Calculated properties

## chromium(II) orthosilicate (No. 70), double counting: following, kelvin: 600
PBEsol+DMFT at 600 K results
magnetic-ion contribution to the states at the poorer edge of the DMFT gap (0 if there is no gap or a wide band sets it): 82 %
average long-lived magnetic moment of the Cr atoms from DMFT: 3.9 Bohr magnetons

## Cr3LaO6 (No. 12), double counting: following, kelvin: 600
PBEsol+DMFT at 600 K results
magnetic-ion contribution to the states at the poorer edge of the DMFT gap (0 if there is no gap or a wide band sets it): 79 %